Calculated properties

* IrP$_{2}$ [No. 14]: HSE06 with spin–orbit coupling intrinsic Seebeck coefficient along the direction of highest electrical conductivity at 600 K 693 uV/K, intrinsic Seebeck coefficient along the direction of highest electrical conductivity at 900 K 449 uV/K, intrinsic S at T = 600 K along the principal axis with the second-largest σ 676 uV/K, intrinsic S at T = 900 K along the principal axis with the second-largest σ 494 uV/K, undoped Seebeck coefficient along the third-best conducting direction at 600 K -368 uV/K, undoped Seebeck coefficient along the third-best conducting direction at 900 K -60 uV/K